compound  space group  case  method  remark  result
cubic AuSbF$_{6}$  Fm-3m  free holes  HSE06 + spin-orbit coupling  -  thermopower S with 1e+18 carriers/cm³ at 300 K 783 μV/K; thermopower S with 1e+19 carriers/cm³ at 300 K 585 μV/K; thermopower S with 1e+20 carriers/cm³ at 300 K 386 μV/K; thermopower S with 1e+21 carriers/cm³ at 300 K 187 μV/K
NaBS2O8  P2/c  holes  r2SCAN + spin-orbit coupling  The holes are so heavy that they may hop rather than move in bands, which the calculation assumes  thermopower S with 1e+18 carriers/cm³ at 300 K 671 μV/K; thermopower S with 1e+19 carriers/cm³ at 300 K 473 μV/K; thermopower S with 1e+20 carriers/cm³ at 300 K 277 μV/K; thermopower S with 1e+21 carriers/cm³ at 300 K 102 μV/K
monoclinic Ag$_{2}$HgSiTeSe$_{3}$  Cm  electron transport  r2SCAN + spin-orbit coupling  The undoped crystal's own electrons and holes change the coefficient by 10 μV/K or more up to 10¹⁸ per cm³ at 600 K and up to 10¹⁹ at 900 K, and the second set's often at heavier doping and lower temperature too. Those values hang on the gap, and on giving electrons and holes the same relaxation time. r2SCAN usually makes a gap too narrow. HSE06 gives these bands a gap of 0.81 eV  thermopower S with 1e+18 carriers/cm³ at 300 K -220 μV/K; thermopower S with 1e+19 carriers/cm³ at 300 K -79 μV/K; thermopower S with 1e+20 carriers/cm³ at 300 K -47 μV/K
BaSc2S4  Pnma  electrons  HSE06 + spin-orbit coupling  -  thermopower S with 1e+18 carriers/cm³ at 300 K -436 μV/K; thermopower S with 1e+19 carriers/cm³ at 300 K -243 μV/K; thermopower S with 1e+20 carriers/cm³ at 300 K -86 μV/K; thermopower S with 1e+21 carriers/cm³ at 300 K -17 μV/K
hexagonal IrAl$_{3}$  P6$_{3}$/mmc  electron transport  r2SCAN + spin-orbit coupling  The undoped crystal's own electrons and holes change the coefficient by 10 μV/K or more up to 10²¹ per cm³ at 300 K, up to 10²¹ at 600 K and up to 10²¹ at 900 K, and the second set's often at heavier doping and lower temperature too. Those values hang on the overlap, and on giving electrons and holes the same relaxation time. HSE06 gives these bands no gap  thermopower S with 1e+18 carriers/cm³ at 300 K -4 μV/K; thermopower S with 1e+19 carriers/cm³ at 300 K -4 μV/K; thermopower S with 1e+20 carriers/cm³ at 300 K -4 μV/K; thermopower S with 1e+21 carriers/cm³ at 300 K -3 μV/K
hexagonal RbZnBe$_{3}$F$_{9}$  P-6c2  free holes  HSE06 + spin-orbit coupling  The holes are so heavy that they may hop rather than move in bands, which the calculation assumes  thermopower S with 1e+18 carriers/cm³ at 300 K 811 μV/K; thermopower S with 1e+19 carriers/cm³ at 300 K 612 μV/K; thermopower S with 1e+20 carriers/cm³ at 300 K 414 μV/K; thermopower S with 1e+21 carriers/cm³ at 300 K 211 μV/K
triclinic BaSr$_{2}$Si$_{3}$O$_{9}$  P-1  electron transport  r2SCAN + spin-orbit coupling  -  thermopower S with 1e+18 carriers/cm³ at 300 K -391 μV/K; thermopower S with 1e+19 carriers/cm³ at 300 K -202 μV/K; thermopower S with 1e+20 carriers/cm³ at 300 K -62 μV/K
rhombohedral InSbTe$_{3}$  R3m  electron transport  HSE06 + spin-orbit coupling  -  thermopower S with 1e+18 carriers/cm³ at 300 K -215 μV/K; thermopower S with 1e+19 carriers/cm³ at 300 K -267 μV/K; thermopower S with 1e+20 carriers/cm³ at 300 K -122 μV/K; thermopower S with 1e+21 carriers/cm³ at 300 K -40 μV/K